First-principles data

With PBE0, we obtain for As$_4$GaIn$_4$P (No. 44) a calculated bandgap energy of 1.11 eV. With B3LYP, we obtain for SrCdYTaO6 (F-43m) a calculated bandgap energy of 3.84 eV. With TM, we obtain for HfPt$_2$S$_8$Sn (No. 10) (+2% isotropic strain within the (001) plane) a calculated bandgap energy of 0.00 eV. Calculations on Mg$_2$N$_4$TaZr (No. 10) with HSE yield a calculated bandgap energy of 0.00 eV. Calculations on LuOPZn (No. 166) (under uniaxial strain of +1.2% in the [0001] direction) with HSE yield a calculated bandgap energy of 1.71 eV. With r²SCAN, we obtain for scheelite-type SrMoO4 (I41/a) (at 8 GPa) a calculated bandgap energy of 4.10 eV. With r2SCAN+D3(BJ), we obtain for CS2 (Pbcn) (at 6 GPa) a calculated bandgap energy of 1.92 eV. Calculations on CdPb$_3$Te$_4$ (No. 166) with HSE12 yield a calculated bandgap energy of 0.96 eV. With r²SCAN, we obtain for Cu2ZnSnS4 (Ama2) (+2.4% uniaxial strain along [100]) a calculated bandgap energy of 0.00 eV. Calculations on GeSc$_2$Se$_2$Te$_2$ (No. 166) with LDA yield a calculated bandgap energy of 0.00 eV. With HSE, we obtain for AlGaInScSe$_6$ (No. 146) a calculated bandgap energy of 1.87 eV. With HSE, we obtain for Ag2ZnGeS2Se2 (Fmm2) a calculated bandgap energy of 1.11 eV. With GGA-PBEsol, we obtain for Ba$_2$LiNaNb$_4$O$_{12}$ (No. 139) (at 6 GPa) a calculated bandgap energy of 0.00 eV. Calculations on CdSSn (No. 156) (+2.4% isotropic strain within the (0001) plane) with LAK yield a calculated bandgap energy of 0.00 eV. Calculations on ordered Mg$_{0.25}$Zn$_{0.75}$Se (No. 9) with HSEsol yield a calculated bandgap energy of 2.49 eV. Calculations on CoMgSn (No. 129) with WC yield a calculated bandgap energy of 0.00 eV.